Calculations on an ordered monolayer of the sulfonic acid C10H5F17O3S (R-SO3H → RSO3* + ½ H2, R = 1H,1H,2H,2H-perfluorodecyl) on (111) face of bare aluminum (2.42 molecules per square nanometre, with 1 in the computational cell) with optB88-vdW on rev-vdW-DF2 geometries (remark: not checked against measurements; noisy by about 0.05 eV) yield a work function of the uncoated surface of 4.23 eV.

Calculations on an ordered monolayer of the phosphonic acid C18H39O3P (R-PO(OH)2 → RPO3* + H2, R = octadecyl) on unfunctionalized NiAl(110) (4.33 molecules per square nanometre, with 1 in the computational cell) with optB88-vdW on rev-vdW-DF2 geometries (remark: not checked against measurements; noisy by about 0.05 eV) yield a work function of the uncoated surface of 4.91 eV.

Calculations on an ordered monolayer of the thiol C2H6S (R-SH → RS* + ½ H2, R = ethyl) on (111) face of bare iridium (3.93 molecules per square nanometre, with 1 in the computational cell) with BEEF-vdW on rev-vdW-DF2 geometries (remark: not checked against measurements) yield a work function of the uncoated surface of 5.72 eV.

With r2SCAN+rVV10 on rev-vdW-DF2 geometries, we obtain for an ordered monolayer of the thiol C6H6S (R-SH → RS* + ½ H2, R = phenyl) on (110) face of bare copper (4.46 molecules per square nanometre, with 2 in the computational cell) (remark: not checked against measurements) a work function of the uncoated surface of 4.55 eV.

Calculations on an ordered monolayer of the thiol C4H10S (R-SH → RS* + ½ H2, R = butyl) on bare θ-TaN(0001), ending in Ta (3.84 molecules per nm², 2 per cell) with BEEF-vdW on rev-vdW-DF2 geometries (remark: not checked against measurements) yield a work function of the uncoated surface of 5.25 eV.

With rev-vdW-DF2, we obtain for an ordered monolayer of the carboxylic acid C9H18O2 (R-COOH → RCOO* + H*, R = octyl, H* on a surface anion) on unfunctionalized RuO2(110) (3.4 molecules per square nanometre, with 2 in the computational cell) (remark: not checked against measurements; r2SCAN+rVV10's magnetism here may be an artefact) a work function of the uncoated surface of 5.68 eV.

With optB88-vdW on rev-vdW-DF2 geometries, we obtain for an ordered monolayer of the sulfonic acid C4H10O3S (R-SO3H → RSO3* + ½ H2, R = butyl) on (111) face of bare platinum (4.28 molecules per square nanometre, with 2 in the computational cell) (remark: not checked against measurements; noisy by about 0.05 eV) a work function of the uncoated surface of 5.99 eV.

With optB88-vdW on rev-vdW-DF2 geometries, we obtain for an ordered monolayer of the carboxylic acid C7H6O2 (R-COOH → RCOO* + ½ H2, R = phenyl) on bare Ta(110) (3.72 molecules per nm², 2 per cell) (remark: not checked against measurements; noisy by about 0.05 eV) a work function of the uncoated surface of 4.99 eV.